DFT results

Formula	Space group	Case	Theory	Remark	Result
O-site N dopant in a-Ga$_2$O$_3$	-	-	HISS	a learned potential made the glass; not checked against measurements, and a related check on crystals missed; a single hole may be bound too weakly	site-to-site standard deviation of the +1/0 thermodynamic transition level 0.54 eV; site-to-site standard deviation of the 0/-1 thermodynamic transition level 0.20 eV; standard deviation of ε(+1/0) − E$_{VBM}$ across sites 0.56 eV; standard deviation of ε(0/-1) − E$_{VBM}$ across sites 0.22 eV
alpha-quartz O$_2$Si	P3$_2$21	B–C complex (B$_{\mathrm{Si}}$–C$_{\mathrm{Si}}$), in its lowest form at each charge	HSE06	the supercell may bias an open shell's anisotropy; not checked against measurements	lowest eigenvalue of the elastic dipole tensor in charge state 0 (positive for lattice expansion) -8.4 eV; P$_2$ (q = 0), elastic dipole tensor eigenvalue with P$_1$ ≤ P$_2$ ≤ P$_3$ (positive for expansion) 0.6 eV; elastic dipole tensor, max. principal value (q = 0, > 0 for expansion) 2.5 eV